| Formula | Space group | Case | Functional | Remark | Result |
|---|---|---|---|---|---|
| monoclinic (P21/c) HfO2 | - | clamped to the polar phase's (101) plane at -2% biaxial strain, in its own lowest orientation | r²SCAN+rVV10 | the monoclinic phase is strongly distorted | effective coordination number (ECN) of Hf 6.2; average bond length of Hf 2.103 Å; effective coordination number (ECN) of O 3.1; average bond length of O 2.107 Å |
| gaseous Nb(NtBu)Cl2 | - | name: (tert-butylimido)dichloroniobium | ωB97M-V//ωB97X-D3(BJ) | - | cation relaxation energy (E<sub>relaxed</sub> − E<sub>neutral</sub> geometry) -0.41 eV |
| initially bare Mo(110), after adsorbing 3.6 H per nm² | - | reaction 1/2 H2(g) → H(surface), 0.84 nm² cell | rev-vdW-DF2//r²SCAN+rVV10 | r2SCAN+rVV10 missed its lab check | ΔE<sub>r</sub> averaged over coverage from 0 to this value -0.71 eV; mean energy of reaction for raising the coverage from 1.2 per nm² to this value -0.72 eV |
| the reaction Ir(acac)* + O* → Ir(CH3C(O)CC(CH3)O)* + OH* on Ir(111) | - | acac: acetylacetonate | RPBE//rev-vdW-DF2 | - | E<sub>act</sub> vs. separately adsorbed reactants 1.04 eV |
| a-InGaZnO (In:Ga:Zn = 5:1:3) | - | H atom (of a hydroxyl; nearest O at 0.996 and 1.71 Å; its O has Zn at 2.03 Å (which has 4 O), Zn at 2.08 Å (4 O), In at 2.28 Å (6 O)) at interstitial H (charge +1; as a hydroxyl; nearest metals Zn at 2.3 Å, Zn at 2.6 Å, In at 2.6 Å, In at 2.6 Å and Ga at 2.8 Å) | r²SCAN | such values missed their lab check, which had only other elements; a learned potential made the glass | electric quadrupole coupling constant C_Q of the ²H nucleus 0.203 MHz; quadrupolar asymmetry 0.05 |
| GaN | - | Ga<sub>N</sub>, charge +2, spin 1, about C3v symmetry, nucleus: N with 4 Ga at 1.92 to 1.96 Å, 3.3 Å from the atom with the most spin, mean of 3 alike | r²SCAN on HSE06 geometries | - | e²Qq/h (¹⁴N) -0.47 MHz; spin density integrated over the atom's Voronoi cell 0.037 electrons |
| a-InGaZnO<sub>4</sub> | - | Ga atom (bonded to 4 O; 3.92 Å from the defect) at an O vacancy holding one H (charge -1; as H on metal; the missing O was bonded to 1 In, 1 Ga and 1 Zn; nearest metals Ga at 1.4 Å, In at 1.7 Å, Zn at 2.2 Å, Zn at 3.3 Å and In at 3.5 Å) | HSE06 on r²SCAN geometries | such values missed their lab check; a learned potential made the glass; metals trap two of the electrons, and in HSE06 such forms are almost never as stable as charge +1 | NQCC C_Q for Ga-71 22.7 MHz |
| BBr<sub>2</sub>⁻ + F dissociation channel of electron attachment to an isolated BFBr<sub>2</sub> molecule | - | - | PBE0-D3(BJ)//ωB97X-D3(BJ) | not checked against measurements | thermochemical threshold at 0 K 5.39 eV |
| gas-phase dissociative electron attachment e⁻ + ZnCl(dmp) → Zn(dmp) + Cl⁻ | - | dmp: 3-dimethylaminopropyl | ωB97M-V//ωB97X-D3(BJ) | not checked against measurements | thermochemical threshold at 0 K 1.36 eV |
| alpha-quartz SiO<sub>2</sub>(0001) bearing 9.7 geminal silanol groups per square nanometer | - | surface O atom (bonded to H and Si, and to Hf of the adsorbate; donating an H bond to O; 0.2 Å above the adsorbate-free surface's top heavy atom) beside intact adsorbed HfI4, coverage 0.70 × 10¹⁴ cm⁻² | r²SCAN ΔSCF on r²SCAN+rVV10 geometries | its lab check passed, but had no case like this | O 1s core ionization energy (relative to the vacuum level of the surface with no adsorbate, calibrated using one experimental peak) 538.81 eV; XPS chemical shift of O 1s from the substrate component 0.80 eV; O 1s XPS shift due to initial-state effects, measured from the substrate's own peak 1.06 eV; final-state contribution to the O 1s core-level shift relative to the substrate peak -0.26 eV |
| gaseous SeH(SMe) | - | name: hydrido(methanethiolato)selenium | ωB97M-V//ωB97X-D3(BJ) | not checked against measurements | vertical IE 9.15 eV; adiabatic ionization potential 8.31 eV; AEA 0.63 eV; negative-ion vertical detachment energy 2.00 eV |
| RbIn4 | I4/mmm | r2SCAN structure | r²SCAN+SOC + Boltzmann transport with a constant mean free path | not checked against measurements | relative resistivity change in a transverse magnetic field (orbital effect, averaged over three axes, B times mean free path of 100 T nm) 3.2 %; relative resistivity change in a transverse magnetic field (orbital effect, averaged over three axes, B times mean free path of 1000 T nm) 84 %; orbital LMR at B × MFP = 100 T nm (mean of three axes) 1.2 %; orbital LMR at B × MFP = 1000 T nm (mean of three axes) 19 % |
| clean Cu(111) surface | - | reaction RuO4 → RuO3* + O* at a full inhibitor layer of (dimethylamino)dimethyl(octyl)silane (bound by SiMe2(nOct)(NMe2) → SiC12H28N* + ½ H2; 1.3 per nm²), less one molecule per cell,, A = 1.48 nm², P = 10 Pa | transition-state theory on optB88-vdW//r²SCAN+rVV10 | not checked against measurements; the product can fall back, so it assumes a further step that takes 1 s; with estimated vibrations | log10 of the net rate per site in s⁻¹ at 150 °C, ignoring competing reactions -4.9; log10 of the net rate per site in s⁻¹ at 250 °C, ignoring competing reactions -3.8; log10 of the net rate per site in s⁻¹ at 350 °C, ignoring competing reactions -3.1 |
| lanthanum and niobium co-doped HfO<sub>2</sub>, monoclinic P21/c polymorph, 6.25% and 6.25% of cation sites respectively | - | ε<sub>xx</sub> = ε<sub>yy</sub> = -2% referred to the polar phase's (001) plane, this phase's own lowest-energy orientation, one SQS realization, Hf<sub>28</sub>La<sub>2</sub>Nb<sub>2</sub>O<sub>64</sub> | r²SCAN+rVV10 | - | mass density 9.917 g/cm^3; effective polar phonon frequency 343 1/cm |
| clean Co(0001) surface | - | C atom (in C8H10O2Ru; bonded to 3 C and Ru; one of 2 alike) of the adsorbed product of the step Ru(dmbd)(CO)3 → Ru(dmbd)(CO)2* + CO* (dmbd = 2,3-dimethylbutadiene), coverage 1.19 × 10¹⁴ cm⁻² | r²SCAN+rVV10 | the product may have lower forms | min. C-C bond distance 1.42 Å; largest bond length d(C–C) 1.50 Å; d_C-Ru 2.21 Å; vertical distance above the highest heavy atom of the adsorbate-free surface 4.1 Å |
| surface step Al(C2H5)3* + RhCl3* → Al(C2H5)3Cl* + RhCl2* on the Al/Rh-terminated (110) face of RhAl | - | - | optB88-vdW//rev-vdW-DF2 | this method puts whole depositions too far uphill | ΔE<sub>r</sub> (each adsorbed species calculated separately) -0.43 eV |
| missing oxygen atom in amorphous In-Ga-Zn oxide with In, Ga and Zn in the atomic ratio 2:1:3 | - | 162-atom cell, configuration 2, Fermi energy at the conduction band edge, ½O<sub>2</sub> reference | DD-PBE0 | a learned potential made the glass; not checked against measurements | formation energy at the most stable site in charge state +2 2.48 eV; formation energy at the most stable site in charge state 0 2.57 eV |
| Al<sub>3</sub>Ta | I4/mmm | off-stoichiometric, +0.2 at.% Ta, Strukturbericht D0_22 | PBEsol + transition-state theory with r²SCAN vibrations | the same calculation in r2SCAN missed its lab check on diffusion in compounds; a lower path may exist | E<sub>a</sub> of Ta net-transport diffusivity (not tracer) at 300 °C, ⊥ c 2.40 eV; base-10 logarithm of the in-plane (basal) diffusion coefficient of Ta for net transport rather than tracer motion, in cm²/s, at 100 °C -36.9; base-10 logarithm of the in-plane (basal) diffusion coefficient of Ta for net transport rather than tracer motion, in cm²/s, at 300 °C -25.6; base-10 logarithm of the in-plane (basal) diffusion coefficient of Ta for net transport rather than tracer motion, in cm²/s, at 400 °C -22.5 |
| free-standing slab model of the anatase (I41/amd) TiO<sub>2</sub> (112) surface containing 4 cation layers | - | clean surface | one-shot HSE06 on r²SCAN+rVV10 orbitals and geometries | not checked against measurements; these methods wrongly put other TiO2 phases below rutile | energy relative to bulk rutile (P42/mnm) 294.8 meV per cation; bulk energy of the corresponding polymorph with respect to rutile (P42/mnm) -90.5 meV per cation |
| H_i in a-In-Ga-Zn-O (In:Ga:Zn = 1:1:2) | - | independent structural model 4 with 162 atoms | DD-PBE0 + transition-state theory with r²SCAN prefactors | a learned potential made the glass; the activation energy is too high, to judge by measurements | log₁₀(D / cm² s⁻¹) at 400 °C for E<sub>F</sub> = E<sub>CBM</sub>, including trapping at q = -1 -12.8 |
| pentane-2,4-dionate on the Ru(10-15) surface | - | 1.35 nm² cell, acac: acetylacetonate | RPBE//rev-vdW-DF2 | not checked against measurements; a forced packing, past saturation | ΔE<sub>f</sub> per adsorbate at θ = 5.2 nm⁻² (ref. CH<sub>4</sub>(g), H<sub>2</sub>O(g), H<sub>2</sub>(g)) 7.28 eV |
| GaAs | - | (O<sub>As</sub> + As<sub>Ga</sub>) complex, charge +1, atom: O with 3 Ga at 1.99 to 2.00 Å, part of the defect | HSE06 ΔSCF on r²SCAN geometries | such values missed their lab check; one k-point can split like atoms by about 0.3 eV | O 1s core-level binding energy shift relative to substitutional O on the As site in charge state +1 -0.17 eV |
| amorphous Ga-Zn mixed oxide with a molar Ga-to-Zn ratio of 5:1 | - | Ga atom (neighbours O at 1.82, 1.87, 1.94 and 1.97 Å; nearest metal Ga at 2.84 Å; 1.64 Å from the defect) at an O vacancy holding one H (charge 0; as H on metal; the missing O was bonded to 3 Ga; nearest metals Ga at 1.6 Å, Ga at 1.7 Å, Ga at 1.9 Å, Zn at 3.2 Å and Ga at 3.3 Å) | r²SCAN | not checked against measurements; a learned potential made the glass; this method's Ga and In couplings were 30 to 70% too small in two measured radicals; the isotropic part lacks core polarization; this form is never the stable one in HSE06 | A<sub>iso</sub>(⁶⁹Ga) 684 MHz; ⁶⁹Ga principal hyperfine coupling (smallest in magnitude) 654 MHz; ⁶⁹Ga HFC tensor principal value of intermediate magnitude 657 MHz; ⁶⁹Ga hyperfine coupling A<sub>zz</sub> (largest-magnitude principal value) 742 MHz |
| one Ir adatom on TiN(111) fully covered with NH at the bulk-continuation N sites | - | no reaction with the surface | PBEsol | the same calculation in r2SCAN+rVV10 missed its lab check; rests on an intact structure that is metastable against reacting with the surface; an idealized termination | −E<sub>ads</sub>, relative to the free atom (positive for stable adsorption) 4.43 eV |
| gaseous AgF2 | - | name: silver difluoride | ωB97M-V//ωB97X-D3(BJ) | - | F 2p AO contribution to the ionized MO (vertical ionization) 80 %; Ag 4d AO contribution to the ionized MO (vertical ionization) 19 %; root-mean-square radius of the orbital emptied on vertical ionisation 1.9 Å |
| the reaction AlHCl2* → AlCl2* + H* on Al-terminated Al3Ti(110) | - | - | harmonic transition-state theory on rev-vdW-DF2 | this method missed its lab check on barriers | log10 of the forward rate constant in s⁻¹ at 200 °C 9.8; log10 of the forward rate constant in s⁻¹ at 300 °C 10.5; log10 of the forward rate constant in s⁻¹ at 400 °C 11.0; log₁₀(k_−1/s⁻¹), reverse step, per site with θ = 1 for each reacting adsorbate, T = 300 °C 10.1; log₁₀ of the surface reaction probability per collision from the gas phase at 300 °C 0.0 |
| ligand substitution in aqueous medium ([MoO<sub>2</sub>(OH)<sub>2</sub>(H<sub>2</sub>O)] + C<sub>6</sub>H<sub>8</sub>O<sub>7</sub> ⇄ [MoO<sub>2</sub>(C<sub>6</sub>H<sub>7</sub>O<sub>7</sub>)(OH)] + 2 H<sub>2</sub>O) | - | ligand, in any protonation state: citrate | ωB97M-V/SMD//B3LYP-D4 with 12 explicit outer waters | not checked against measurements, and ωB97M-V/SMD's mean absolute error on binding constants is 1.8 log units | common logarithm of the reaction equilibrium constant at 25 °C 7.7; standard Gibbs free energy of reaction at 25 °C -44.1 kJ/mol |
| Pt | Fm-3m | Zn on Pt's site at the coherent twin boundary on (111) | r²SCAN | this method missed its lab check | change in fault energy per 1% of sites, estimated for a dilute random solid solution -1.6 mJ/m² |
| calcium and tantalum co-doped ZrO<sub>2</sub>, monoclinic P21/c polymorph, 3.12% and 6.25% of cation sites respectively | - | zero external stress, random alloy modelled by one Zr<sub>29</sub>Ta<sub>2</sub>CaO<sub>64</sub> SQS | LDA | not checked against measurements | smallest of the three pseudocubic lattice parameters 5.080 Å; intermediate-length cell edge in the pseudocubic setting 5.179 Å; longest pseudocubic lattice constant 5.233 Å |
| loss of OH from gas-phase Ru(OH)<sub>3</sub>⁺ to form Ru(OH)<sub>2</sub>⁺ | - | - | ωB97M-V//ωB97X-D3(BJ) | not checked against measurements; a ground state's spin is unsure | dissociation energy D_0 3.11 eV |
| N vacancy in the near-interface region of a SiO<sub>2</sub>/Si<sub>3</sub>N<sub>4</sub> heterostructure | - | z = 1.1 Å into a-Si<sub>3</sub>N<sub>4</sub> (z = 0 at interface 2), bonding neighbors: 3 Si | HSE06 | one site in one model; the defect moves or rebonds away from this site; this method missed its lab check | (0/-1) charge transition level above the VBM of amorphous SiO<sub>2</sub> 5.01 eV; energy from the 0/-1 transition level up to the amorphous SiO<sub>2</sub> CBM 2.46 eV |
| gas-phase dissociative electron attachment e⁻ + TeMe(NHMe) → TeMe + NHMe⁻ | - | - | PBE0-D3(BJ)//ωB97X-D3(BJ) | not checked against measurements | thermochemical threshold at 0 K 1.60 eV |